1. tetragonal GeS2 (space group I-42d), [110] axis strained by +2.4%, remaining dimensions unchanged: HLE16 theoretical bandgap energy 3.02 eV; vs expt.: unstrained GeS2 (amorphous): optical gap 3.07 eV
2. monoclinic InGaSTe2 (space group Cc), (001) plane strained biaxially by -1%: DFT (r2SCAN) strain energy 1.109 meV per atom, mean in-plane normal stress in the tension-positive convention -0.577 GPa
3. trigonal In2Ga4PSb5 (space group P3m1): DFT (PBEsol) min. optical phonon freq. at Γ (imag. as negative) 25.35 cm⁻¹
4. tetragonal Ga3BP4 (space group P-4m2): DFT-LDA ΔHf -0.23 eV/atom
5. monoclinic MoTeSe (space group Cm): rVV10 bulk modulus 43 GPa
6. monoclinic Ca2HgO2Cl2 (space group C2/m): MACE-MPA-0+D3(BJ) (machine-learned potential) (remark: without LO-TO splitting) highest Γ-point phonon frequency 565 cm⁻¹
7. hexagonal SrAu5 (space group P6/mmm): BEEF-vdW ΔHf -0.44 eV/atom
8. rhombohedral ordered In0.6Al0.4As (space group R3m): GFN1-xTB (tight binding) (remark: without LO-TO splitting) highest Γ-point phonon frequency 328 cm⁻¹
9. monoclinic BaSnS2 (space group P21/m): DFT (PBEsol) (remark: doubtful) average electronic part of the relative permittivity 9.300, mean phonon thermal conductivity κph at a temperature of 300 K 1.038 W m⁻¹ K⁻¹, Tr(κL)/3 at room temperature with zero isotopic mass variance 1.041 W m⁻¹ K⁻¹, zero-frequency electronic refractive index (directional average) 3.050
10. trigonal B2Al4P5As (space group P3m1): DFT (PBEsol) (remark: doubtful) ε(0) 11.2
11. trigonal Al2NP (space group P3m1), 5 GPa: r2SCANh theoretical smallest valence-to-conduction band gap at the same k-point 0.499 eV
12. CaAuO2 (space group C2/m): vdW-DF3-opt1 theoretical bandgap energy 1.11 eV
13. CsCl-type VRu, (110) plane strained biaxially by +1.5%: DFT (PBEsol) theoretical bandgap energy 0.00 eV; vs expt.: unstrained VRu (CsCl type, Pm-3m): band gap 0 eV (a metal, no gap)
14. tetragonal Cs2CuAuCl6 (space group I4/mmm): hybrid DFT (HSE06) (remark: doubtful: two programs disagree under PBEsol) theoretical smallest valence-to-conduction band gap at the same k-point 1.479 eV
15. InB3N4 (space group P-43m), +2% biaxial strain in the (111) plane: SCAN strain energy 9.265 meV per atom, mean in-plane normal stress in the tension-positive convention 10.15 GPa
16. TiNbWCu (space group Pmmm): rev-vdW-DF2 theoretical bandgap energy 0.00 eV
17. hexagonal NaZnP (space group P63/mmc): DFT (PBEsol) elastic tensor component C13 13.02 GPa, elastic tensor component C33 40.18 GPa, elastic tensor component C44 17.14 GPa, isotropic Poisson ratio (VRH) 0.226, speed of sound (longitudinal, polycrystalline) 5.029 km/s, transverse elastic wave velocity in the polycrystal 2.993 km/s
18. tetragonal Ti2AgZn (space group I4/mmm): DFT (PBEsol) min. optical phonon freq. at Γ (imag. as negative) 148.3 cm⁻¹
19. trigonal ordered ZnTe0.875S0.125 (space group P3m1): PET-OMat-S (machine-learned potential) mean phonon thermal conductivity κph at a temperature of 300 K 7.100 W m⁻¹ K⁻¹, phonon thermal conductivity κph in the plane normal to c at room temperature 7.149 W m⁻¹ K⁻¹, lattice thermal conductivity κL along c at room temperature 7.000 W m⁻¹ K⁻¹, Tr(κL)/3 at room temperature with zero isotopic mass variance 7.307 W m⁻¹ K⁻¹
20. tetragonal SrAg2S2 (space group I41/amd): M11-L me* 0.43 m_0
21. orthorhombic CSi7 (space group Amm2): DFT (r2SCAN) density ρ 2.482 g/cm3, avg. NN distance rNN 2.144 Å, lattice parameter along the a axis 3.647 Å, b-axis lattice constant 7.361 Å, length of lattice vector c 10.40 Å, mean distance d_avg of the 4 nearest atoms from the C site 2.064 Å
22. monoclinic ordered Cd0.25Hg0.75S0.25Se0.25Te0.5 (space group Cm): PBE0 theoretical bandgap energy 0.85 eV
23. Al4PAsSb2 (space group Amm2): mBJ me* 0.25 m_0
24. cubic Ba4Te3O (space group Pm-3m): DFT (PBEsol) (remark: without LO-TO splitting) highest Γ-point phonon frequency 132 cm⁻¹
25. tetragonal Ti2Pt2NiCuAl2 (space group P-4m2), 5 GPa: PET-OMat-S (machine-learned potential) mean atomic volume 14.0 A^3/atom
26. tetragonal AgTlSiSe4 (space group I-4): MS1 theoretical smallest valence-to-conduction band gap at the same k-point 0.948 eV
27. rhombohedral MgZn2Ga2O6 (space group R3m): SevenNet-l3i5 (machine-learned potential) min. optical phonon freq. at Γ (imag. as negative) 56.80 cm⁻¹
28. KCuF2 (space group I-42d): HSE12+SOC theoretical bandgap energy 2.65 eV
29. rhombohedral NbBSe (space group R-3m): rVV10 DOS within ~0.2 eV of EF 0.247 states/eV per atom, shear modulus (VRH average) 47.16 GPa, VRH-averaged elastic modulus E 117.1 GPa, elastic tensor component C11 256.5 GPa, elastic tensor component C12 58.38 GPa, elastic tensor component C13 21.56 GPa
30. monoclinic In3GaBNP4 (space group Cm): PET-OMAD-S (machine-learned potential) ΔHf -0.11 eV/atom
31. cubic Y3AlO (space group Pm-3m): SG4 min. optical phonon freq. at Γ (imag. as negative) 152.1 cm⁻¹
32. CuBi2F8 (space group C2/m): DFT (r2SCAN) highest spin magnetic moment among all atomic sites 0.794 μ_B